DFT results

1. hafnium on the indium site near the interface of a-HfO<sub>2</sub> on a-In<sub>2</sub>O<sub>3</sub>, in the amorphous In<sub>2</sub>O<sub>3</sub>, 3.0 Å away from interface 1: hybrid DFT (HSE06) (remark: one site in one model; a metastable level; the glass itself may hold the carrier; includes a wider rearrangement of the stack; this method missed its lab check) transition level above valence band of amorphous In2O3 (+3/+2) 1.63 eV
2. Si(110) with adsorbed H covering the rest of the surface, band of the umbrella of GeH3 bonded to Si (one mode per cell) at the reacting site after the step GeH4(g) → GeH3* + H* (at two bonded surface atoms (bare Si and bare Si)), simulation cell of 1.3 nm²: rev-vdW-DF2 (remark: the product may have lower forms) harmonic wavenumber 757 cm-1
3. reaction [RuF5]2(g) + 14 SiH2Cl2(g) → Ru2Si3(s) + 5 SiCl2F2(g) + 6 SiHCl3(g) + 11 H2(g): RPBE//rev-vdW-DF2 (remark: this method missed its lab check, putting depositions too far uphill) electronic reaction energy -21.40 eV, reaction free energy with each gas at 1 bar (200 °C) -24.86 eV, reaction free energy with each gas at 1 bar (300 °C) -25.49 eV, reaction free energy with each gas at 1 bar (400 °C) -26.14 eV
4. a shorted capacitor of tetragonal (P4mm) BaTiO3 (001) between Cr(001) electrodes, 17 cation planes thick, ending in TiO2, bcc Cr strained to fit the film, abrupt single-domain model, planes counted from the interface that the polarization points away from: r2SCAN+rVV10 (remark: not checked against measurements) mean cation Bader charge in cation plane 13 2.30 e, mean cation Bader charge in cation plane 14 1.56 e, mean cation Bader charge in cation plane 15 2.29 e, mean cation Bader charge in cation plane 16 1.57 e, mean cation Bader charge in cation plane 17 1.87 e
5. B/Y co-substituted wurtzite AlN with cation-site fractions of 4.17% B and 4.17% Y, 0 GPa, Al<sub>44</sub>B<sub>2</sub>Y<sub>2</sub>N<sub>48</sub> quasirandom supercell, single configuration: r2SCAN+rVV10 (remark: not checked against measurements) lattice constant a 3.111 Å, lattice constant c 4.975 Å
6. pseudomorphic Pd overlayer on Mo(110): rev-vdW-DF2 (remark: the same calculation in r2SCAN+rVV10 missed its lab check on wetting) energy per atom to add monolayer 1 from the unstrained bulk metal (negative if it wets) -0.78 eV, energy per atom to add monolayer 2 from the unstrained bulk metal 0.04 eV, energy per atom to add monolayer 3 from the unstrained bulk metal 0.13 eV, change in surface energy from the first monolayer, against the bulk metal -1.78 J/m², binding energy per atom of the first monolayer against free atoms (positive if bound) 4.80 eV, energy per atom to bury the first monolayer under the substrate's top layer 1.00 eV
7. amorphous In-Ga-Zn oxide (In:Ga:Zn = 1:4:1), O atom (bonded to 2 Ga and 1 Zn; 3.27 Å from the defect) at interstitial H (charge -1; as a hydroxyl; nearest metals Ga at 2.4 Å, In at 2.4 Å, Ga at 2.6 Å, Ga at 2.7 Å and Ga at 3.3 Å): DFT (r2SCAN) (remark: not checked against measurements; a learned potential made the glass; metals trap two of the electrons, and in HSE06 such forms are almost never as stable as charge +1; includes a lasting rearrangement of the glass; without the cell's charged background, about 0.2 eV higher per unit of positive charge; with the core hole its sign may differ) initial-state O 1s binding-energy shift (relative to its element's mean in the defect-free film) -0.20 eV, initial-state O 1s binding-energy shift (relative to the same atom without the defect) -0.26 eV
8. the gas-phase ion-pair formation e⁻ + WCl5(OEt) → WCl5⁻ + OEt⁺ (rearranged) + e⁻: PBE0-D3(BJ)//ωB97X-D3(BJ) (remark: not checked against measurements) thermochemical threshold energy at 0 K 5.82 eV
9. oxygen vacancy in a stack of a-HfO<sub>2</sub> between two TaN(001) electrodes, interface 2, a-HfO<sub>2</sub> side, 5.7 Å from the electrode's surface plane, site bonded to 4 Hf, 8.0×10¹³ /cm²: LAK (remark: one site in one model) charge state at the electrode's Fermi level 0.00 e, number of Bader electrons that the electrode gains from the defect -0.01
10. clean W(110) surface, (cyclopentadienyl)tris(dimethylamido)hafnium adsorbed on a full inhibitor layer of 1,3-dimethylimidazol-2-ylidene (bound by IMe → C5H7N2* + ½ H2; 3.4 per nm²), less one molecule per cell,, supercell area of 1.48 nm²: optB88-vdW//r2SCAN+rVV10 (remark: not checked against measurements; its electronic state is in doubt) molecular adsorption energy (negative if bound) -1.17 eV
11. an extra In atom in amorphous silicon oxycarbide with 9% C and no H, mean over cells' lowest sites: DD-PBE0 on r2SCAN geometries (remark: not checked against measurements; the glass is a bond-switching model; charge or spin leaves the guest in some cells) transition level above valence band (+1/0) 5.52 eV
12. monoclinic HfO<sub>2</sub> of space group P21/c doped with Gd (6.25% of cation sites) and Si (3.12% of cation sites), compensated by vacancies on 1.56% of O sites, 0 GPa, Hf<sub>29</sub>Gd<sub>2</sub>SiO<sub>63</sub> quasirandom supercell, single configuration: HSE06 on r2SCAN+rVV10 geometries (remark: not checked against measurements; 4f levels left out) calculated band gap (counting any defect levels) 5.6 eV
13. amorphous Si3N4 with 4.3 NH2 and 4.3 NH per nm², reaction N-H* + SiH4 → N-SiH3* + H2, 1.16 nm² cell: ωB97M-V//r2SCAN+rVV10 (remark: not checked against measurements; its edge-sharing tetrahedra may be unusually reactive; one patch of a glass that a learned potential made; the slab has a lower form) reaction energy (from the separated reactants to the adsorbed products) -0.71 eV, reaction energy (from the separated reactants to the separated products) -0.61 eV, desorption energy of the gaseous product 0.10 eV
14. single gas-phase pair of neutral Cr and Au atoms, lowest potential curve found, separated-atom asymptote set to zero: scalar-relativistic Hartree-Fock (remark: not checked against measurements) interaction energy (0.7 Å apart) 741.1 eV, interaction energy (0.8 Å apart) 429.4 eV, interaction energy (0.9 Å apart) 259.5 eV, interaction energy (1 Å apart) 162.2 eV, interaction energy (1.1 Å apart) 104.1 eV, interaction energy (1.2 Å apart) 68.75 eV
15. IGZO (P2/m), Al<sub>Zn</sub>-V<sub>In</sub> pair, Ga and Zn ordered in rows, charge -1, spin 1/2, on the In site with 6 O at a mean 2.19 Å, about Cs symmetry, nucleus: In with 6 O at 2.11 to 2.29 Å, 3.97 Å from the atom with the most spin, mean of 2 alike: PBEsol on HSE06 geometries quadrupole coupling eQVzz/h of ¹¹⁵In -131 MHz, net spin on the atom (in its Voronoi cell) 0.000 electrons
16. the reaction CH3CH2OH* → CH3CH2O* + H* on Rh(111) precovered with 9.9 CO per nm², 1.01 nm² cell: RPBE//rev-vdW-DF2 (remark: not checked against measurements) reaction energy (each species adsorbed separately) 0.76 eV
17. niobium arsenide (I4<sub>1</sub>md), free-standing 0.96 nm diameter [110] nanowire, modeled as a periodic Nb<sub>10</sub>As<sub>10</sub> cell of 20 atoms: PBEsol + non-self-consistent spin-orbit coupling on rescaled r2SCAN geometries (remark: partly reconstructed from the ideal cut) density of states at the Fermi level 0.648 states/(eV atom)
18. Ir(MeCp)(cod) adsorbed on Ir(111), cod: 1,5-cyclooctadiene: detailed balance with unit sticking on r2SCAN+rVV10//rev-vdW-DF2 (remark: the same calculation in rev-vdW-DF2 missed its lab check on binding energies) log10 of the desorption rate constant in s⁻¹ (200 °C) 0.3, log10 of the desorption rate constant in s⁻¹ (300 °C) 3.4, log10 of the desorption rate constant in s⁻¹ (400 °C) 5.6
19. amorphous SiO<sub>2</sub> surface with an OH density of 4.1 nm⁻², reaction O-H* + MoO2Cl2 → O-MoO2Cl* + HCl at a full inhibitor layer of butanoic acid (bound by nPrCOOH + OH* → C4H7O2* + H2O; 3.4 per nm²), supercell area of 1.45 nm²: rev-vdW-DF2//r2SCAN+rVV10 (remark: not checked against measurements; one patch of a glass that a learned potential made; the slab has a lower form) reaction energy (from the separated reactants to the adsorbed products) 0.92 eV
20. single gas-phase pair of neutral Ga and Pd atoms, lowest potential curve found, separated-atom asymptote set to zero: scalar-relativistic CCSD(T) (remark: not checked against measurements) interaction energy (1.3 Å apart) 36.45 eV, interaction energy (1.4 Å apart) 21.56 eV, interaction energy (1.5 Å apart) 12.19 eV, interaction energy (1.6 Å apart) 6.274 eV, interaction energy (1.8 Å apart) 0.243 eV, interaction energy (2 Å apart) -1.946 eV
21. monoclinic hafnium oxide (P2<sub>1</sub>/c), Hf<sub>i</sub>, N↑ − N↓ equivalent to 1 μB at q = +3 and 0 μB at q = +2: DD-r2SCAN (remark: such values missed their lab check) emission width at 0 K (electron capture at charge +3) 0.41 eV
22. gas-phase reaction MoCp(allyl)(CO)2 + NH3 → MoCp(NH2)(CO)2 + propene: r2SCAN-D4//PBE0-D3(BJ) (remark: not checked against measurements; the barrier from the reactants' complex may be much higher) activation enthalpy at 298 K (one step, from separated reactants) 95.3 kJ/mol
23. gaseous GaOF, name: fluorooxogallium: binary-encounter-Bethe (BEB) theory on Hartree-Fock orbitals with an ωB97M-V threshold (remark: not checked against measurements) electron-impact ionization rate coefficient (Maxwellian electrons, kT = 2 eV) 1.1e-16 m³/s, electron-impact ionization rate coefficient (Maxwellian electrons, kT = 3 eV) 9.3e-16 m³/s, electron-impact ionization rate coefficient (Maxwellian electrons, kT = 5 eV) 6.2e-15 m³/s, electron-impact ionization rate coefficient (Maxwellian electrons, kT = 10 eV) 3.3e-14 m³/s
24. gas-phase dissociative ionization e⁻ + InH2(NHtBu) → InH(NHtBu) + H⁺ + 2 e⁻: PBE0-D3(BJ)//ωB97X-D3(BJ) (remark: not checked against measurements) thermochemical threshold energy at 0 K 16.55 eV
25. solid Ru(C6H8)(C6H6) (C6H8 has SMILES C1=CCCC=C1), molecular crystal, space group P212121, 4 formula units per primitive cell: rev-vdW-DF2 mean Ru-C bond length 2.204 Å, shortest intermolecular H-H contact 2.09 Å, shortest intermolecular C-H contact 2.73 Å, shortest intermolecular C-C contact 3.56 Å, shortest intermolecular Ru-C contact 4.25 Å
26. clean Mo(110) surface, reaction MoOCl4 → MoCl4* + O* at a full inhibitor layer of butanal (bound by butanal → C4H7O* + ½ H2; 5.9 per nm²), supercell area of 1.54 nm²: r2SCAN+rVV10 (remark: an unconfirmed saddle; its electronic state is in doubt) Bader charge of the reacting O atom at the transition state -1.01 e
27. Zn/W co-substituted wurtzite GaN with cation-site fractions of 12.5% Zn and 4.17% W, 0 GPa, Ga<sub>40</sub>Zn<sub>6</sub>W<sub>2</sub>N<sub>48</sub> quasirandom supercell, single configuration: DFT (r2SCAN) (remark: the same calculation in r2SCAN+rVV10 missed its lab check) optical permittivity perpendicular to c 5.84, optical permittivity along c 6.12
28. gallium nitride, Mg<sub>i</sub>, charge state +2, free-carrier scattering neglected, directionally averaged: HSE06 (partly with r2SCAN force constants) + T-matrix and Boltzmann transport (remark: the same calculation in r2SCAN missed its lab check on dopants that give free carriers; the defect's scattering is probably a little low) threshold defect concentration (lowering the lattice thermal conductivity at 300 K by 10%) 6e+18 cm⁻³, threshold defect concentration (lowering the lattice thermal conductivity at 300 K by 50%) 1.2e+20 cm⁻³
29. the gas-phase protolysis RhCl3 + N2H4 → Rh(NH2NH)Cl2 + HCl: ωB97M-V//ωB97X-D3(BJ) (remark: this method missed its lab check on activation energies; the saddle lies below the separated products; a ground state's spin is unsure) activation enthalpy at 298 K (from separated reactants, singlet path) -144.8 kJ/mol
30. reaction Ta(N(CH3)2)5(g) + 3 Al(CH3)3(g) → Al3Ta(s) + 5 CH3NCH2(g) + 2 C2H6(g) + 5 CH4(g): ωB97M-V with measured sublimation enthalpies and rev-vdW-DF2's formation energy of the solid (remark: this method missed its lab check) reaction enthalpy at 298 K 1.27 eV
31. Ba3CrN3 (P63/m), r2SCAN structure: HSE06 + Boltzmann transport with a constant mean free path (remark: the same calculation in r2SCAN missed its lab check; the structure isn't fully relaxed; so anisotropic that a polycrystal's value can lie far from the mean; numerically unsure, as it hardly conducts in one direction) apparent carrier density from the size of the mean Hall coefficient at 295 K 0.0334 ×10²² cm⁻³
32. polar orthorhombic (Pca21) Hf0.5Zr0.5O2 with Y on 6.25% of the cation sites and compensating vacancies on 1.56% of the O sites, (001) film at +2% biaxial strain, one quasi-random Hf15Zr15Y2O63 cell, uniform polarization reversal through the tetragonal structure: r2SCAN+rVV10 (remark: the tetragonal structure is no minimum here, so the path may pass by others) volume per cation site (at the transition state) 34.93 Å³, calculated band gap (at the transition state) 4.2 eV